DFT results

Q: What does DFT-r2SCAN give for K3Fe2O8 [#166]?
A: The atomic volume is 15.3 Å^3/atom.